DFT results

With r²SCAN, we obtain for interstitial H in amorphous Ga-Sn oxide (Ga:Sn = 1:1) (charge +1, as a hydroxyl whose O is bonded to Ga at 2.15 Å, Sn at 2.21 Å, Sn at 2.49 Å, with the next O 2.16 Å from H) (remark: a learned potential made the glass; this method's wavenumbers just missed their lab check) a harmonic O-H stretch wavenumber of 3641 cm-1, a O-H bond length of 0.973 Å and a Bader charge of H of 0.60 e.
With r²SCAN, we obtain for interstitial hydrogen in amorphous indium tungsten oxide (In:W = 14:1) (charge state +1, hydroxyl group, O–In bonds 2.23 and 2.30 Å, O–W bond 2.24 Å, nearest H···O contact 1.53 Å) (remark: a learned potential made the glass; this method's wavenumbers just missed their lab check) a harmonic O-H stretch wavenumber of 2889 cm-1, a O-H bond length of 1.004 Å and a Bader charge of H of 0.60 e.
With r²SCAN, we obtain for interstitial hydrogen in amorphous indium tungsten zinc oxide (In:W:Zn = 3:1:2) (charge +1, hydroxyl O bonded to Zn at 2.04 Å and In at 2.16 and 2.18 Å, next O at 1.91 Å from H) (remark: a learned potential made the glass; this method's wavenumbers just missed their lab check) a harmonic O-H stretch wavenumber of 3582 cm-1, a O-H bond length of 0.973 Å and a Bader charge of H of 0.58 e.
Calculations on interstitial hydrogen in amorphous indium magnesium oxide (In:Mg = 5:1) (charge +1, hydroxyl O bonded to Mg at 2.06 Å and In at 2.16 and 2.16 Å, next O at 1.41 Å from H) with r²SCAN (remark: a learned potential made the glass; this method's wavenumbers just missed their lab check) yield a harmonic O-H stretch wavenumber of 2166 cm-1, a O-H bond length of 1.044 Å and a Bader charge of H of 0.62 e.
With r²SCAN, we obtain for interstitial H in amorphous Sn-Zn oxide (Sn:Zn = 1:1) (charge -1, as a hydroxyl whose O is bonded to Zn at 2.02 Å, Sn at 2.16 Å, Zn at 2.18 Å, with the next O 1.73 Å from H) (remark: a learned potential made the glass; this method's wavenumbers just missed their lab check) a harmonic O-H stretch wavenumber of 3227 cm-1, a O-H bond length of 0.988 Å and a Bader charge of H of 0.62 e.
With r²SCAN, we obtain for interstitial H in amorphous In-Ge oxide (In:Ge = 5:1) (charge +1, as a hydroxyl whose O is bonded to In at 2.13 Å, In at 2.19 Å, In at 2.29 Å, with the next O 1.66 Å from H) (remark: a learned potential made the glass; this method's wavenumbers just missed their lab check) a harmonic O-H stretch wavenumber of 3150 cm-1, a O-H bond length of 0.993 Å and a Bader charge of H of 0.61 e.
Calculations on interstitial hydrogen in amorphous indium magnesium zinc oxide (In:Mg:Zn = 3:1:2) (charge -1, hydroxyl O bonded to Zn at 2.06 Å and In at 2.19 and 2.20 Å, next O at 1.5 Å from H) with r²SCAN (remark: a learned potential made the glass; this method's wavenumbers just missed their lab check) yield a harmonic O-H stretch wavenumber of 2457 cm-1, a O-H bond length of 1.029 Å and a Bader charge of H of 0.62 e.
With r²SCAN, we obtain for interstitial hydrogen in amorphous indium tin zinc oxide (In:Sn:Zn = 4:1:1) (q = -1, hydroxyl, d(O–Zn) = 2.04 Å, d(O–Sn) = 2.19 Å, d(O–In) = 2.28 Å, d(H···O) = 1.83 Å to the next O) (remark: a learned potential made the glass; this method's wavenumbers just missed their lab check) a harmonic O-H stretch wavenumber of 3140 cm-1, a O-H bond length of 0.996 Å and a Bader charge of H of 0.60 e.
Calculations on interstitial hydrogen in amorphous aluminum tin zinc oxide (Al:Sn:Zn = 1:2:4) (charge state +1, hydroxyl group, O–Zn bonds 1.98 and 2.34 Å, O–Sn bond 2.09 Å, nearest H···O contact 1.57 Å) with r²SCAN (remark: a learned potential made the glass; this method's wavenumbers just missed their lab check) yield a harmonic O-H stretch wavenumber of 2870 cm-1, a O-H bond length of 1.008 Å and a Bader charge of H of 0.64 e.
Calculations on interstitial hydrogen in amorphous indium aluminum oxide (In:Al = 2:1) (charge +1, hydroxyl O bonded to In at 2.16, 2.22 and 2.44 Å, next O at 1.89 Å from H) with r²SCAN (remark: a learned potential made the glass; this method's wavenumbers just missed their lab check) yield a harmonic O-H stretch wavenumber of 3441 cm-1, a O-H bond length of 0.982 Å and a Bader charge of H of 0.61 e.
Calculations on interstitial hydrogen in amorphous indium tin oxide (In:Sn = 5:1) (q = +1, hydroxyl, r(O–In) = 2.12 Å, r(O–Sn) = 2.26 Å, r(H···O) = 1.63 Å for the next-nearest O) with r²SCAN (remark: a learned potential made the glass; this method's wavenumbers just missed their lab check) yield a harmonic O-H stretch wavenumber of 3005 cm-1, a O-H bond length of 1.000 Å and a Bader charge of H of 0.61 e.
With r²SCAN, we obtain for interstitial H in amorphous In-Al-Zn oxide (In:Al:Zn = 3:1:2) (charge -1, as a hydroxyl whose O is bonded to In at 2.17 Å, In at 2.25 Å, with the next O 1.95 Å from H) (remark: a learned potential made the glass; this method's wavenumbers just missed their lab check) a harmonic O-H stretch wavenumber of 3390 cm-1, a O-H bond length of 0.983 Å and a Bader charge of H of 0.59 e.